Simulation summary

At the a mean-field microkinetic model on rev-vdW-DF2 (worse than guessing on published processes) level, thermal ALD of NiAl on Al/Ni-terminated NiAl(110) from Ni(CH2CHCH2)Cp, then AlH3(N(CH3)3) (doses: 10 Pa for 2 s then 100 Pa for 10 s, with 5 s purges) (remark: this model missed its lab check; the model has no sink for the precursor's carbon, so any that stays limits growth; the cycles deposit an excess of the co-reactant's metal, off the film's composition, with solid C favoured; the co-reactant alone keeps depositing its own metal) shows a net Al GPC at 300 °C of 1.2e+07 atoms/nm² and a net Ni GPC at 300 °C of 0.35 atoms/nm².

At the a mean-field microkinetic model on RPBE//rev-vdW-DF2 (worse than guessing on published processes) level, thermal RuAl ALD on Al-terminated RuAl(100) with the β-diketonate precursor Ru(acac)3 followed in turn by the co-reactants Al(CH$_{3}$)$_{3}$ and H$_{2}$ (doses: 10 Pa for 2 s then 100 Pa for 10 s then 100 Pa for 10 s, with 5 s purges, acac: acetylacetonate) (remark: this model missed its lab check; the model has no sink for the precursor's carbon, so any that stays limits growth; saturation is unsure, as dense layers rebuild the surface; no growth of RuAl, with solid C favoured; that may be false, as this functional puts deposition too far uphill) shows a net Al GPC at 100 °C of 0.00 atoms/nm² and a net Ru GPC at 100 °C of 0.00 atoms/nm².

At the a mean-field microkinetic model on RPBE//rev-vdW-DF2 (worse than guessing on published processes) level, thermal ALD of CuAl2 on Al-terminated θ-CuAl2(001) from [CuI]3, then AlCl3, then H2 (doses: 10 Pa for 2 s then 100 Pa for 10 s then 100 Pa for 10 s, with 5 s purges) (remark: this model missed its lab check; growth from the precursor alone may be false; saturation is unsure, as dense layers rebuild the surface; no growth of CuAl2; that may be false, as this functional puts deposition too far uphill; not yet steady) shows a net Al GPC at 100 °C of 0.00 atoms/nm² and a net Cu GPC at 100 °C of 0.00 atoms/nm².

According to a mean-field microkinetic model on RPBE//rev-vdW-DF2 (worse than guessing on published processes), the Al$_{3}$Ta film grown by thermal ALD from successive TaI$_{5}$, Al(CH$_{3}$)$_{2}$Cl and H$_{2}$ exposures, in that order, on Al-terminated Al$_{3}$Ta(110) (doses: 10 Pa for 2 s then 100 Pa for 10 s then 100 Pa for 10 s, with 5 s purges) (remark: this model missed its lab check; growth from the precursor alone may be false; saturation is unsure, as dense layers rebuild the surface; the cycles deposit an excess of the co-reactant's metal, off the film's composition, with solid C favoured; the amount may depend on the film's assumed reach; the co-reactant alone keeps depositing its own metal) has a net Al GPC at 400 °C of 110 atoms/nm² and a net Ta GPC at 400 °C of 16 atoms/nm².

At the a mean-field microkinetic model on rev-vdW-DF2 (worse than guessing on published processes) level, Al$_{3}$Ti growth on the Al-terminated Al$_{3}$Ti(110) surface by thermal ALD with sequential pulses of Ti(CH$_{3}$CH(CH$_{3}$)O)4 and then Al(CH$_{3}$)$_{3}$ (doses: 10 Pa for 2 s then 100 Pa for 10 s, with 5 s purges) (remark: this model missed its lab check; the model has no sink for the precursor's carbon, so any that stays limits growth; saturation is unsure, as dense layers rebuild the surface; no growth of Al3Ti, with solid TiC favoured; that may be false, as this functional puts deposition too far uphill; not yet steady) shows a net Al GPC at 100 °C of 0.020 atoms/nm² and a net Ti GPC at 100 °C of 0.012 atoms/nm².

At the a mean-field microkinetic model on rev-vdW-DF2 (worse than guessing on published processes) level, thermal ALD of TiAl on Al-terminated γ-TiAl(110) from Ti(N(CH3)2)3Cp, then AlH3(N(CH3)3) (doses: 10 Pa for 2 s then 100 Pa for 10 s, with 5 s purges) (remark: this model missed its lab check; the model has no sink for the precursor's carbon, so any that stays limits growth; some by-products' volatility is assumed; saturation is unsure, as dense layers rebuild the surface; no growth of TiAl, with solid AlN favoured; that may be false, as this functional puts deposition too far uphill; the co-reactant alone keeps depositing its own metal; a gap in growth may be false, as a full layer can jam in the model) shows a net Al GPC at 300 °C of 0.00 atoms/nm² and a net Ti GPC at 300 °C of 0.00 atoms/nm².

At the a mean-field microkinetic model on r²SCAN+rVV10//rev-vdW-DF2 (worse than guessing on published processes) level, thermal ALD of RhAl on Al/Rh-terminated RhAl(110) from Rh(CH2CHCH2)(CO)2, then Al(CH3)3 (doses: 10 Pa for 2 s then 100 Pa for 10 s, with 5 s purges) (remark: this model missed its lab check; the model has no sink for the precursor's carbon, so any that stays limits growth; no growth of RhAl, with solid C favoured; that may be false, as this functional puts deposition too far uphill; not yet steady) shows a net Al GPC at 100 °C of 0.00 atoms/nm², a net Rh GPC at 100 °C of 0.00 atoms/nm², a net Al GPC at 200 °C of 0.030 atoms/nm² and a net Rh GPC at 200 °C of 0.00 atoms/nm².

According to a mean-field microkinetic model on rev-vdW-DF2 (worse than guessing on published processes), thermal ALD, film: Al$_{3}$Sc, starting surface: Al$_{3}$Sc(111), mixed Al/Sc termination, pulse sequence: ScBr$_{3}$, AlH(CH$_{3}$)$_{2}$ (doses: 10 Pa for 2 s then 100 Pa for 10 s, with 5 s purges) (remark: this model missed its lab check; saturation is unsure, as dense layers rebuild the surface; the cycles deposit an excess of the co-reactant's metal, with solid C favoured; the co-reactant alone keeps depositing its own metal; growth may be false, as a reactant would probably just condense) has a net Al GPC at 200 °C of 670 atoms/nm², a net Sc GPC at 200 °C of 0.024 atoms/nm², a net Al GPC at 300 °C of 77000 atoms/nm² and a net Sc GPC at 300 °C of 0.0054 atoms/nm².

According to a mean-field microkinetic model on optB88-vdW//rev-vdW-DF2 (worse than guessing on published processes), the Co(CO)$_{3}$(NO)/purge/Al(N(CH$_{3}$)$_{2}$)3/purge/H$_{2}$/purge sequence for thermal ALD of CoAl on Al/Co-terminated CoAl(110) (doses: 10 Pa for 2 s then 100 Pa for 10 s then 100 Pa for 10 s, with 5 s purges) (remark: this model missed its lab check; growth from the precursor alone may be false; the model has no sink for the precursor's carbon, so any that stays limits growth; saturation is unsure, as dense layers rebuild the surface; self-limited growth, off the film's composition, with solid Al2O3 favoured) has a net Al GPC at 400 °C of 0.00 atoms/nm² and a net Co GPC at 400 °C of 2.3 atoms/nm².

At the a mean-field microkinetic model on r²SCAN+rVV10//rev-vdW-DF2 (worse than guessing on published processes) level, thermal ALD of IrAl on Al/Ir-terminated IrAl(110) from Ir(C2H4)2Cp, then Al(CH3)2Cl, then H2 (doses: 10 Pa for 2 s then 100 Pa for 10 s then 100 Pa for 10 s, with 5 s purges) (remark: this model missed its lab check; the model has no sink for the precursor's carbon, so any that stays limits growth; self-limited growth) shows a net Al GPC at 200 °C of 1.4 atoms/nm², a net Ir GPC at 200 °C of 1.4 atoms/nm², a net Al GPC at 300 °C of 0.65 atoms/nm², a net Ir GPC at 300 °C of 0.65 atoms/nm², a net Al GPC at 400 °C of 2.1 atoms/nm² and a net Ir GPC at 400 °C of 2.1 atoms/nm².